Ir3 Si7 [Im-3m], neutral V(Si) (next to 3 Ir and 1 Si), Ir-rich environment, 40 atoms per supercell by SevenNet-0 (machine-learned potential) → ΔE_f -0.03 eV
Ge3 Si1 Sn3 [Cm], As(Sn) (site 5 of 6), 1-in-18 replacement by r²SCAN → unit-cell parameter a 7.360 Å, lattice parameter b 4.244 Å, lattice constant c 24.64 Å, average of the 4 shortest interatomic distances from the doping site 2.591 Å, volume change per atom -0.439 %
Ga2 La1 Mg1 Ni2 [P-3m1] by GGA-PBEsol (remark: without LO-TO splitting) → highest optical phonon frequency at Γ 306 cm^-1
Ru1 Ta2 [Cmcm], neutral V(Ta) (next to 6 Ru and 8 Ta), Ru-rich environment, 36 atoms per supercell by GGA-PBEsol → ΔE_f 1.68 eV
ordered ZnS0.6Se0.4 [Imm2], (100) facet, thickness t = 7.7 Å by MACE-MPA-0 (machine-learned potential) → surface energy 0.36 J m⁻²
Mo1 N3 Y1 [C2/c] by r²SCAN+rVV10+SOC (remark: doubtful: it includes the strain energy of another functional's geometry) → formation enthalpy -1.16 eV per atom
Au1 Ba1 [Pnma], Zn(Au), 1-in-16 replacement by r²SCAN+SOC → average DOS within approximately ±0.4 eV of the Fermi level 0.654 states/eV per atom
La3 Ni1 Sn1 [P6_3/mmc], (10-10) facet, thickness t = 6.4 Å by HSE (remark: doubtful) → average DOS within approximately ±0.2 eV of the Fermi level 0.867 states/eV per atom
La2 Ni3 Si2 [C2/m], (110) facet, thickness t = 10.4 Å by SCAN+rVV10 (remark: doubtful: it includes the strain energy of another functional's geometry) → surface energy 1.50 J m⁻²
Ba2 H2 S1 [P-3m1], (10-11) facet, thickness t = 10.2 Å by r²SCAN → CBM depth below vacuum 0.45 eV
Ta7Ge [Fmmm] by r²SCAN → average DOS within approximately ±0.4 eV of the Fermi level 0.892 states/eV per atom
Sn2 Ta2 Te12 Ti1 Zr1 [P1] by HSE → calculated energy band gap 0.00 eV
Cu1 F6 Rh1 [R-3] by PBEsol+DMFT → largest local d moment surviving at long times in the paramagnet 0.944 μB, highest instantaneous on-site magnetic moment of the d electrons 1.335 μB
Pd3 Sc2 Zr1 [P4/mmm], (110) facet, thickness t = 6.8 Å by r²SCAN → average DOS within approximately ±0.2 eV of the Fermi level 0.696 states/eV per atom
C4 Cr1 Ta2 Zr1 [C2/m] by r²SCAN+rVV10 → average DOS within approximately ±0.4 eV of the Fermi level 0.200 states/eV per atom, spin polarization near the Fermi level -23.32 %, maximum spin magnetic moment on a single atom 2.429 μB
Mo1 Ni5 Pt6 [Immm], (001) facet, thickness t = 11.4 Å by GGA-PBEsol → average DOS within approximately ±0.2 eV of the Fermi level 1.216 states/eV per atom, spin polarization near the Fermi level -33.08 %, maximum spin magnetic moment on a single atom 0.527 μB
Al3 Ge2 Sc2 [C2/m], (100) facet, thickness t = 9.6 Å by HSE (remark: doubtful: it includes the strain energy of another functional's geometry) → surface energy 1.26 J m⁻²
Co1 Hf1 Ir1 Zr1 [F-43m] by GGA-PBEsol (remark: not the ground state) → average DOS within approximately ±0.4 eV of the Fermi level 0.915 states/eV per atom, spin polarization near the Fermi level -10.22 %, maximum spin magnetic moment on a single atom 0.965 μB
SrLaCa2Au4Ga4 [C2/m] by BLYP (remark: doubtful: it includes the strain energy of another functional's geometry) → alloy formation enthalpy from the P-3m1 parent compounds SrCaAu2Ga2 and LaCaAu2Ga2 4.350 meV atom⁻¹
Mo1 Ru2 Si1 [P4/mmm] by GGA-PBEsol → lowest zone-centre optic mode frequency (negative when imaginary) 141.4 cm^-1
B1 Rh2 Zn1 [P2_1/m], neutral V(B), supercell of 32 atoms by r²SCAN → average DOS within approximately ±0.4 eV of the Fermi level 0.444 states/eV per atom
Co3 Ge2 [R-3m] by r²SCAN (remark: doubtful) → cell volume per atom 13.0 A^3/atom
Cd2 Pb1 Te3 [Pmn2_1], neutral V(Pb), 24-atom supercell, elemental reference states by HSE (remark: doubtful: it includes the strain energy of another functional's geometry) → ΔE_f 2.24 eV
Ca4 Fe1 O5 [I4/m], (001) facet, thickness t = 9.4 Å by r²SCAN (remark: doubtful: the run may have ended in a false, metastable or unconverged electronic or spin state) → CBM depth below vacuum 1.44 eV